Calculated properties

At the HSE06 level, As at the Ir position in A15 IrNb3 (1 in 8) shows an energy of substitution of 0.76 eV. At the r²SCAN level, Au at the Ir position in Ir2TaZr (space group P4/mmm) (1 in 16) shows an energy of substitution of 1.24 eV. According to HSE06, In at the Sn position in orthorhombic Pd2Sn (1 in 8) has an energy of substitution of -0.08 eV. At the r²SCAN level, Zr at the Nb position (4-fold site) in NaNb3O8 (space group Pmmn) (1 in 12) shows an energy of substitution of 0.83 eV. At the AM05 level, Bi at the W position (site 1 of 2) in MoP4TaW2 (space group P3m1) (1 in 8) (remark: doubtful: it includes the strain energy of another functional's geometry) shows an energy of substitution of 5.38 eV. According to PBEsol, Al substituting for Ga (site 3 of 4) in InGa4N5 (space group Cm) (1 in 12) has an energy of substitution of -1.72 eV. According to r²SCAN, Cr at the Ge position in B2CaGeO6 (space group R-3) (1 in 4) has an energy of substitution of -0.43 eV. According to r²SCAN+SOC, Si at the Pt position in Cr3Si-type Nb3Pt (1 in 8) has an energy of substitution of -0.28 eV. According to SOGGA, N at the O position (next to 2 Sc and 2 Y) in O4Sc2Y (space group Cmcm) (1 in 24) (remark: doubtful: it includes the strain energy of another functional's geometry) has an energy of substitution of 2.34 eV. According to HSE06, Ga substituting for B in YMn2B2 (space group I4/mmm) (1 in 10) (remark: doubtful: the cell isn't fully relaxed) has an energy of substitution of -0.26 eV. At the rVV10 level, Ge at the Ta position in 1T-S2Ta (1 in 9) shows an energy of substitution of 2.19 eV. At the HSE06 level, Mo at the Ta position in Co3CuNbTa (space group Amm2) (1 in 6) (remark: doubtful: the cells may differ in a second way, such as a distortion that only some of them made, so their differences needn't come from the stated change) shows an energy of substitution of 0.25 eV.